| Compound | Symmetry | Case | Method | Remark | Formation energy [eV] |
|---|---|---|---|---|---|
| NaSr₂Ta₃O₉ | P3̄m1 | neutral antisite Na on the Sr sublattice (Na_Sr), 30-atom simulation cell, with respect to the elemental phases | SevenNet-0 (machine-learned potential) | - | 1.1 |
| Mn7CdO12 | Im-3 | neutral Mn vacancy (4-fold site), 40-atom cell, from the pure elements | r2SCAN+rVV10 | doubtful: it includes the strain energy of another functional's geometry | 5.1 |
| BaCu₂S₂ | Pnma | neutral vacancy on the S sublattice (V_S) (site 1 of 2), 40-atom simulation cell, with respect to the elemental phases | PET-OMAD-S (machine-learned potential) | - | 3.5 |
| Ag₂CrO₂ | P3̄m1 | neutral vacancy on the O sublattice (V_O), 35-atom simulation cell, with respect to the elemental phases | HSE | doubtful: it includes the strain energy of another functional's geometry | 3.0 |
| BeP₂ | P2₁/c | neutral interstitial Cu atom (Cuᵢ), 24-atom cell, Be-rich growth conditions | MACE-MPA-0 (machine-learned potential) | - | 1.2 |
| La₅Sb₃Br | P6₃/mcm | neutral vacancy on the La sublattice (V_La) (8-fold site), 36-atom simulation cell, with respect to the elemental phases | HSE | doubtful: it includes the strain energy of another functional's geometry | 1.6 |
| Al₄Hf₂ZrC₆ | R3m | neutral vacancy on the C sublattice (V_C) (site 1 of 6), 52-atom simulation cell, with respect to the elemental phases | mBEEF | doubtful: it includes the strain energy of another functional's geometry | 1.9 |
| Ba₂CdBi₂ | Cmc2₁ | neutral vacancy on the Ba sublattice (V_Ba) (7-fold site), 30-atom simulation cell, with respect to the elemental phases | GGA-PBEsol | - | 3.6 |
| CdZnO₂ | Cm | neutral vacancy on the Cd sublattice (V_Cd) (site 2 of 4), 32-atom simulation cell, with respect to the elemental phases | r²SCAN | - | 5.1 |
| K2NaInBr4 | P2/m | neutral K vacancy (site 2 of 2), 32-atom cell, from the pure elements | r²SCAN | - | 3.6 |
| UNi2P2 | I4/mmm | neutral P vacancy, 25-atom cell, from the pure elements | PET-OMat-S (machine-learned potential) | - | 2.4 |
| Hg₂Zn₅Te₇ | R3m | neutral vacancy on the Te sublattice (V_Te) (site 1 of 7), 42-atom simulation cell, with respect to the elemental phases | HSE | doubtful: it includes the strain energy of another functional's geometry | 2.1 |
| Cr2Hf2C3 | R3m | neutral C vacancy (next to 3 Cr), 28-atom cell, from the pure elements | SevenNet-l3i5 (machine-learned potential) | doubtful: it relaxed to a cell whose proportions differ from the given one's by over 8% | 0.5 |
| Mg3RhAl3Si2 | P31m | neutral Si vacancy, 54-atom cell, from the pure elements | SevenNet-l3i5 (machine-learned potential) | - | 0.8 |
| Ti₃IrCo₂ | P4/mmm | neutral vacancy on the Ti sublattice (V_Ti) (8-fold site), 24-atom simulation cell, with respect to the elemental phases | r²SCAN | doubtful: it includes the strain energy of another functional's geometry | 2.8 |
| ZrGe₂Si₃N₈ | Imm2 | neutral antisite Zr on the Ge sublattice (Zr_Ge), 28-atom simulation cell, with respect to the elemental phases | SevenNet-l3i5 (machine-learned potential) | - | -2.7 |
| Mg₄SnSiO₈ | P3m1 | neutral vacancy on the O sublattice (V_O) (site 3 of 4), 42-atom simulation cell, with respect to the elemental phases | GGA-PBEsol | - | 6.1 |
| Ca₂VO₃ | C2/m | neutral vacancy on the O sublattice (v_O) (next to 3 Ca and 3 V), 48-atom simulation cell, with respect to the elemental phases | MS-PBEl | doubtful: it includes the strain energy of another functional's geometry | 5.8 |
| CdGeTeO₆ | P312 | neutral vacancy on the O sublattice (V_O), 27-atom simulation cell, with respect to the elemental phases | MACE-MPA-0 (machine-learned potential) | - | 2.6 |
| MoIrCo₃Ni₃ | P4̄m2 | neutral vacancy on the Mo sublattice (V_Mo), 32-atom simulation cell, with respect to the elemental phases | MS-B86bl | doubtful: it includes the strain energy of another functional's geometry | 1.7 |
| TiW₂NbSe₈ | P6̄m2 | neutral antisite Nb on the W sublattice (Nb_W), 36-atom simulation cell, with respect to the elemental phases | optB88-vdW | doubtful: it includes the strain energy of another functional's geometry | -0.9 |
| Ba₃Bi₄O₁₂ | Im3̄ | neutral vacancy on the Bi sublattice (V_Bi), 38-atom simulation cell, with respect to the elemental phases | r²SCAN | doubtful | 7.0 |
| Sc₅Rh₂Au | Fmmm | neutral Au self-interstitial (Auᵢ), 32-atom simulation cell, with respect to the elemental phases | r²SCAN | - | 0.5 |
| Ba₂Pd₃In | R3̄m | neutral antisite In on the Ba sublattice (In_Ba), 24-atom simulation cell, with respect to the elemental phases | r²SCAN | - | 0.1 |